PBE0-D3(BJ) on r2SCAN+rVV10 geometries run on amorphous HfSiO4, reaction Hf-O + CH3OH → Hf-OCH3 + H-O of one molecule with one Hf-O bond, at one 1.98 Å bond picked for a low transition state, with the attacked Hf bonded to 6 O, and the leaving O to 1 Si and 1 Hf at an angle of 142° to the bond (remark: not checked against measurements; a learned potential made the glass; other bonds change too; the search is unsure in glasses with a metal) finished: initial-state energy (molecule next to the bond) referenced to the free gas and the bare glass = -0.82 eV